First-principles data

With DFT (r2SCAN), we obtain for NaLi5Sn4 (space group R3m) a crystal density of 3.97 g cm⁻³, a signed distance to the hull of all other phases (positive above) of 96 meV/atom, an E_coh per atom of 2.47 eV/atom and a DOS at EF of 0.23 per eV per atom.
With hybrid DFT (HSE06), we obtain for ZnSe₆ (space group C2, #5) a calculated smallest valence-to-conduction band separation at the same k-point of 1.89 eV.
With r2SCAN+rVV10, we obtain for AlTcSi (space group P4/nmm, #129) a DOS effective mass of electrons mde of 1.66 m_e, a m*e along the lightest axis of 0.44 m_e, a heaviest principal electron mass of 0.79 m_e, an interband spacing to the next-higher band at the electron band edge of 1.85 eV, a hole DOS mass of 1.39 m_e and a minimum eigenvalue of the hole effective-mass tensor of 0.38 m_e.
Calculations on ZrTi3As2 (space group I4mm) with phonons alone in r2SCAN, at 300 K yield a r2SCAN electron mean free path at room temperature of 7.4 nm.